{"compound": "magnesium tetrafluoroborate (Mg(BF4)2)", "space_group": "C2/m, no. 12", "method": "r²SCAN+rVV10", "modulus of rigidity [GPa]": 12.2, "tensile modulus [GPa]": 30.5, "Poisson ratio (ν)": 0.25, "density ρ [g/cc]": 2.66, "incompressibility K [GPa]": 15.7, "universal anisotropic index": 3.9}
{"compound": "Ge4Ir2Pt", "space_group": "C2/m, no. 12", "method": "r²SCAN", "modulus of rigidity [GPa]": 62.5, "tensile modulus [GPa]": 163, "Poisson ratio (ν)": 0.30, "density ρ [g/cc]": 11.5, "incompressibility K [GPa]": 135, "universal anisotropic index": 0.44}